InGaZnO4 (P2/m, #10), substitutional N on the O site next to substitutional N on the O site, Ga and Zn ordered in rows, charge +3, spin 1/2, on the O site with 2 Ga and 2 Zn at a mean 1.99 Å and the O site with 1 Ga and 3 In at a mean 2.15 Å, about Cs symmetry, nucleus: Zn with 3 O at 1.92 to 1.94 Å, 3.22 Å from the atom with the most spin, mean of 2 alike; HSE06; CQ(⁶⁷Zn): 47.4 MHz; η_EFG: 0.24; Voronoi spin population of the atom: 0.016 electrons; l = 0 projected spin population in the atom's PAW sphere: 0.001 electrons; Np↑ − Np↓ in the atom's PAW sphere: 0.005 electrons; d-projected spin magnetization within the atom's PAW sphere: 0.004 electrons
wurtzite ZnO (P63mc), Cu on Zn's site, charge 0, spin 1/2, about Cs symmetry, nucleus: Zn with 4 O at 1.96 to 1.99 Å, 3.17 Å from the atom with the most spin; PBEsol on HSE06 geometries (remark: not a gapped ground state in this method; its structure isn't quite that of the measured centre); CQ(⁶⁷Zn): -4.45 MHz; Voronoi spin population of the atom: 0.005 electrons